Calculated properties

Compound  Symmetry  System  Theory  Result
ordered PbSe0.5Te0.5  R-3m  (11-20) facet, 4.4 Å thin film  HSE06  electron affinity χ 3.2 eV
B2Mo  -  thin (11-20)-oriented layer, ~11 Å thick  rev-vdW-DF2  vacuum work function 5.5 eV
BTi  Pnma  (001) facet, 4.6 Å thin film  LDA  vacuum work function 3.6 eV
Hf3N8Sn3  R-3m  point defect In_Sn (6-fold site), substituted fraction x = 1/6  PBEsol  theoretical largest gap near E_F 0.219 eV; theoretical gap between the highest occupied and lowest unoccupied levels 0.000 eV